DFT results

Formula  Space group  System  Theory  Remark  Result
α-pentatantalum trisilicide  I4/mcm, No. 140  +1.6% biaxial strain in the (001) plane  DFT (LDA)  -  density of states within about 0.4 eV of the Fermi level 0.388 states/eV per atom
V5P4Br4  Cm, No. 8  +2% biaxial strain in the (001) plane  DFT (PBEsol)  -  density of states within about 0.4 eV of the Fermi level 0.613 states/eV per atom
Fe2WB3  Cmcm, No. 63  -  DFT (PBE)  -  density of states within about 0.4 eV of the Fermi level 0.746 states/eV per atom; energy relative to the Amm2 order 12.23 meV/atom
Bi2Hg  Fmmm, No. 69  -  DFT (LDA)  -  density of states within about 0.4 eV of the Fermi level 0.413 states/eV per atom
RuTiSi  Pnma, No. 62  -  DFT (PBE)  -  density of states within about 0.4 eV of the Fermi level 0.584 states/eV per atom
Co3IrSi8  R-3m, No. 166  at 7.5 GPa  DFT (PBE)  -  density of states within about 0.4 eV of the Fermi level 0.323 states/eV per atom
CoNi3Si8  Pm-3m  -0.5% biaxial strain in the (111) plane  DFT (PBE)  doubtful  density of states within about 0.4 eV of the Fermi level 0.184 states/eV per atom
Nb3HfN4  C2/c, No. 15  -  PW91  -  density of states within about 0.4 eV of the Fermi level 0.308 states/eV per atom